Simulation summary

Within PBEsol, AgAuAl2S4 (space group I-4, no. 82) is found to have an E_form of -0.7 eV atom⁻¹.